Calculations on Y3IrPd2Al3 (P-62m) with r2SCAN yield a phonon resistivity ρ_ph perpendicular to c at room temperature of 61.22 micro-ohm cm, a c-axis ρ_e-ph at room temperature of 22.05 micro-ohm cm, an electron-phonon coupling constant λ of 0.383 and a mean free path of electrons at room temperature of 5.162 nm.
Calculations on Ru4RhAg (P-6m2) with r2SCAN yield a phonon resistivity ρ_ph perpendicular to c at room temperature of 12.50 micro-ohm cm, a c-axis ρ_e-ph at room temperature of 25.67 micro-ohm cm, an electron-phonon coupling constant λ of 0.461 and a mean free path of electrons at room temperature of 5.074 nm.
Calculations on TiNb2C2 (R-3m) with r2SCAN yield a phonon resistivity ρ_ph perpendicular to c at room temperature of 18.69 micro-ohm cm, a c-axis ρ_e-ph at room temperature of 22.36 micro-ohm cm, an electron-phonon coupling constant λ of 0.224 and a mean free path of electrons at room temperature of 13.03 nm.
Calculations on ordered MgHf0.5Zr0.5Cu2 (P4/mmm) with r2SCAN yield a phonon resistivity ρ_ph perpendicular to c at room temperature of 16.35 micro-ohm cm, a c-axis ρ_e-ph at room temperature of 16.06 micro-ohm cm, an electron-phonon coupling constant λ of 0.291 and a mean free path of electrons at room temperature of 9.002 nm.
With r2SCAN, we obtain for Mg3La (P63/mmc) a phonon resistivity ρ_ph perpendicular to c at room temperature of 126.1 micro-ohm cm, a c-axis ρ_e-ph at room temperature of 87.53 micro-ohm cm, an electron-phonon coupling constant λ of 0.566 and a mean free path of electrons at room temperature of 2.321 nm.
With r2SCAN, we obtain for Ti6AuTe2 (P-62m) a phonon resistivity ρ_ph perpendicular to c at room temperature of 255.3 micro-ohm cm, a c-axis ρ_e-ph at room temperature of 24.21 micro-ohm cm, an electron-phonon coupling constant λ of 0.271 and a mean free path of electrons at room temperature of 4.445 nm.
Calculations on PdAg3 (P63/mmc) with r2SCAN yield a phonon resistivity ρ_ph perpendicular to c at room temperature of 2.119 micro-ohm cm, a c-axis ρ_e-ph at room temperature of 1.903 micro-ohm cm, an electron-phonon coupling constant λ of 0.098 and a mean free path of electrons at room temperature of 53.04 nm.
Calculations on ordered HfTa1.5Nb0.5N3 (P-6m2) with r2SCAN yield a phonon resistivity ρ_ph perpendicular to c at room temperature of 43.90 micro-ohm cm, a c-axis ρ_e-ph at room temperature of 53.09 micro-ohm cm, an electron-phonon coupling constant λ of 0.448 and a mean free path of electrons at room temperature of 5.166 nm.